Calculated properties

| crystal | symmetry | theory | remark | Curie Weiss temperature [K] |
|---|---|---|---|---|
| FePtP | P4/nmm | DFT-r2SCAN | The state that began with all its spins parallel has moments of quite other sizes, and lies 54 meV per spin above this order in r2SCAN, which is far less than in the model. So its spins don't follow the model, and none of these values can be relied on | -753 |
| EuNiGe | P2₁/c | r2SCAN+U | - | 17 |
| VS | P6̄m2 | DFT-r2SCAN | The state that began with all its spins parallel has moments of quite other sizes, and lies 8.7 meV per spin above this order in r2SCAN, which is far less than in the model. So its spins don't follow the model, and none of these values can be relied on | 2.3 |
| Cu6NiGeS8 | F-43m | DFT-r2SCAN | - | 2.2 |
| Zr₆Fe₂Pt | Immm | DFT-r2SCAN | - | 186 |
| V₄AlSn | P4/mmm | DFT-r2SCAN | The state that began with all its spins parallel has lost its moments, and lies 38 meV per spin above this order in r2SCAN, which is far more than parallel spins do in the model. So its spins don't follow the model, and none of these values can be relied on | 1260 |
| CaMo₂O₄ | Pmmn | DFT-r2SCAN | - | -1680 |
| Hf3MnAl3Si2 | P-62m | DFT-r2SCAN | With all its spins parallel, the crystal lies 39 meV per spin above this order in r2SCAN, which is far less than in the model. So its spins don't follow the model, and none of these values can be relied on | -301 |